compound, symmetry, system, functional, remark, local spin population from Voronoi analysis [electrons], atomic d spin population ρd (PAW sphere) [electrons]
polar orthorhombic hafnium oxide, Pca2₁, "substitutional Y on the Hf site (Y_Hf), charge 0, spin 1/2, about C1 symmetry, nucleus: Hf with 7 O at 2.05 to 2.20 Å, 3.18 Å from the atom with the most spin", HSE06, "a lower, rearranged state exists; the defect's images may have set the spin's place; the electron may be partly the host's own", -0.006, -0.006